{"compound": "CoFe", "space_group": "R-3m", "method": "GGA-PBEsol", "density of states within about 0.2 eV of the Fermi level [states/eV per atom]": 1.332, "mean Fermi velocity [10⁵ m/s]": 2.679, "spin polarisation near the Fermi level [%]": -23.65, "largest spin moment on one atom [μB]": 2.277, "measured": "CoFe (Pm-3m): ordered moment = 2.9 μB (for Fe)"}
{"compound": "SnSiGe2", "space_group": "P3m1", "method": "GGA-PBEsol", "lattice constant a [Å]": 4.127, "lattice constant c [Å]": 20.26}
{"compound": "molybdenum disilicide", "system": "(001) surface slab, about 8 Å thick, with Ge for the outermost Si", "method": "GGA-PBE", "remark": "doubtful", "density of states within about 0.2 eV of the Fermi level [states/eV per atom]": 0.561}
{"compound": "HfTiBN", "space_group": "R3m", "method": "GGA-PBE", "formation energy [eV/atom]": -1.18}
{"compound": "YSi2TaO8", "space_group": "I-4", "system": "neutral silicon vacancy (VSi) (site 1 of 2), 24-atom cell", "method": "r²SCAN", "mean outward shift of the defect site's first shell of neighbours [Å]": 0.217, "largest shift of a host atom [Å]": 0.248}
{"compound": "FeCoNi", "space_group": "P3m1", "method": "GGA-PBE", "density of states within about 0.4 eV of the Fermi level [states/eV per atom]": 1.208, "spin polarisation near the Fermi level [%]": -48.54, "largest spin moment on one atom [μB]": 2.411}
{"compound": "W2V2S7Te", "space_group": "P3m1", "system": "sulfur-site phosphorus (P_S) (site 7 of 7), 14.3% P", "method": "PBE+D3(BJ)", "lattice constant a [Å]": 3.199, "lattice constant c [Å]": 23.75, "mean distance from the doped site to its 3 nearest neighbours [Å]": 2.427, "change in volume per atom [%]": -0.668}
{"compound": "In2Al2As3Sb", "space_group": "R3m", "system": "antimony-site tin (SnSb), 1 in 4", "method": "GGA-PBE", "remark": "doubtful: the moment doesn't fit the electron count, so bands are partly filled on this k-mesh", "calculated gap between filled and empty levels [eV]": 0.000}
{"compound": "w-aluminum nitride", "system": "(10-10) facet, 5.4 Å film", "method": "GGA-PBEsol", "remark": "doubtful: it includes the strain energy of another functional's geometry", "surface energy [J/m2]": 2.13}
{"compound": "BiSbTe3", "system": "neutral bismuth vacancy (VBi) in a sheet, 20-atom cell", "method": "GGA-PBEsol", "height between the outermost atoms [Å]": 7.725, "mean outward shift of the defect site's first shell of neighbours [Å]": 0.032, "largest shift of a host atom [Å]": 1.814}
{"compound": "TiTaV2O8", "space_group": "P2/m", "method": "GGA-PBEsol", "density of states within about 0.4 eV of the Fermi level [states/eV per atom]": 0.482, "spin polarisation near the Fermi level [%]": 91.02, "largest spin moment on one atom [μB]": 1.316}
{"compound": "Mn2CoNi", "space_group": "P4/mmm", "system": "(110) surface, 8.1 Å film", "method": "GGA-PBEsol", "work function [eV]": 4.77}